Calculated properties

## monoclinic Al3 Ga1 N4 (Pm)
PBE results
lowest optical phonon at the zone centre (negative if imaginary): 172.3 cm⁻¹